Computed values

Q: What does DFT (r2SCAN) give for RbLi2YCl6 (R-3, no. 148) (at a pressure of 6 GPa)?
A: The static dielectric constant is 6.7.

Task: estimate the DFT (r2SCAN) result for SrZnOTe (P6_3mc, no. 186) (biaxial ε_∥ = -0.75%, (10-10) plane).
Answer: lattice constant c 12.28 Å, density 5.302 g/cm³, mean distance to the nearest neighbour 2.225 Å, shortest distance from Sr to its first shell of neighbours 2.476 Å, longest distance from Sr to its first shell of neighbours 2.485 Å and strain normal to the (10-10) plane 0.532 %

Task: estimate the PBEsol+SOC result for CoCrN2 (P6_3mc, no. 186) (in the CoMoN2 lattice).
Answer: density of states within about 0.2 eV of the Fermi level 1.180 states/eV per atom, largest spin moment on one atom 1.959 μB and largest orbital moment on one atom, in size 0.157 μB

Q: What does PET-OMat-S (machine-learned potential) give for BaCa3Al8 (P3m1)?
A: The elastic constant C44 is 33.57 GPa, the Poisson's ratio (Hill average) is 0.201, the longitudinal speed of sound in a polycrystal is 5.841 km/s, the transverse speed of sound in a polycrystal is 3.575 km/s and the elastic Debye temperature is 414.2 K.

Task: estimate the PBEsol0 result for SrCu2Te2 (I4/mmm).
Answer: calculated smallest direct gap 1.837 eV

Q: What does DFT (r2SCAN) give for Al5N2AsSb2 (R3m, no. 160)?
A: The formation energy is -0.32 eV/atom.

Task: estimate the DFT-PBEsol result for Hf4CuGa (I422, no. 97).
Answer: volume 18.5 Å³/atom

Q: What does DFT-PBEsol give for Bi2Te2SeS (P-1) (on the lattice of Sb2Te2SeS)?
A: The density of states within about 0.4 eV of the Fermi level is 0.484 states/eV per atom.

Q: What does hybrid DFT (HSE06) give for Rb2HfBrI5 (I4mm, no. 107)?
A: The calculated smallest direct gap is 3.031 eV.

Task: estimate the r2SCAN+D3(BJ) result for CdI2-type HfSe2 (uniaxial strain ∥ [1-100]: +0.8%).
Answer: volume 25.4 Å³/atom

Q: What does PET-OMAD-S (machine-learned potential) give for ZrTi2VN4 (R3m, no. 160)?
A: The lowest optical phonon at the zone centre (negative if imaginary) is 133.0 cm⁻¹.

Q: What does DFT-PBEsol give for CuAgCdGeS2Te2 (P1, no. 1)?
A: The shear modulus (Hill average) is 19.64 GPa, the Young's modulus (Hill average) is 52.97 GPa, the highest zone-centre vibration of the computed cell is 337.0 cm⁻¹, the energy of mixing from Cu2CdGeS2Te2 and Ag2CdGeS2Te2 in the C2 structure is -0.731 meV/atom, the Poisson's ratio (Hill average) is 0.348 and the longitudinal speed of sound in a polycrystal is 3.856 km/s.